K3ScCr2Se6 in C2/m
functional: DFT (r2SCAN)
volume: 24.4 Å³ per atom

LiNbTeO6 in R3
functional: DFT (r2SCAN)
volume: 11.3 Å³ per atom

Na3Np3GeS8 in R-3m
functional: DFT (r2SCAN)
volume: 24.4 Å³ per atom

Rh4Pt5 in I4/mmm
functional: DFT (r2SCAN)
volume: 14.7 Å³ per atom